Computed values

crystal	symmetry	system	functional	remark	result
Au2Sn	I4/mmm, #139	-	SOGGA	-	density of states within about 0.2 eV of the Fermi level 0.252 states/eV per atom; mean Fermi velocity 11.59 10⁵ m/s
AgGaS3Zn	Cm, #8	-	SevenNet-0 (machine-learned potential)	-	bulk modulus 60 GPa
AgInSe2	R-3m	Sn substituting for In, 1 in 7	OFR2	doubtful: it includes the strain energy of another functional's geometry	substitution energy 0.2 eV
Ru3Ta4W	I4/mmm, #139	V_W^{×} center, 32 atoms per supercell	optB88-vdW	-	density of states within about 0.4 eV of the Fermi level 0.834 states/eV per atom
Hf3S3Se2Te	P3m1, #156	Cl_Te center, substituted fraction x = 1/4	r2SCAN	-	density of states within about 0.4 eV of the Fermi level 0.231 states/eV per atom
AgGe3Rh2Sc3	Amm2, #38	-	r2SCAN	-	density 7.214 g/cm³; mean distance to the nearest neighbour 2.619 Å; lattice constant a 3.929 Å; lattice constant b 11.53 Å; lattice constant c 6.771 Å; mean distance from Rh to its 12 nearest neighbours 2.866 Å
In3Ga2Al3P8	Cm	Cd substituting for In (site 2 of 3), 1 in 6	SCAN	doubtful: it includes the strain energy of another functional's geometry	substitution energy 1.1 eV
Al4Ca2Ga3Mg	P-4m2, #115	-	PBEsol	-	density of states within about 0.4 eV of the Fermi level 0.305 states/eV per atom
AgIn	P6/mmm	neutral In vacancy (site 1 of 2), 36-atom cell, In-rich	PBEsol	-	formation energy 0.8 eV
SrCaCu4O6	Pmm2	-	PBEsol	doubtful: the cell and its end members may not have kept one structure	energy of mixing from SrCu2O3 and CaCu2O3 in the Pmmn structure -0.859 meV/atom
Br5Cs3Li2	Cm, #8	S_Br center (3-fold site), substituted fraction x = 1/15	LC-ωPBE	-	calculated gap between filled and empty levels 7.749 eV; net spin moment of the cell 1 μB; largest spin moment on one atom 0.656 μB
Cu3AsSe4	Pmn21	neutral Se interstitial, 32-atom cell	r2SCAN	-	density of states within about 0.4 eV of the Fermi level 0.386 states/eV per atom